DFT results

Compound & Space group & System & Method & Calculated band-gap energy [eV] \\
\hline
V$_4$ZnAlC$_2$ & P-6m2, hexagonal & +2% uniaxial strain along [1-100] & HSE06 & 0.00 \\
KTlCdSiS$_4$ & I222, orthorhombic & - & HSE06 & 3.82 \\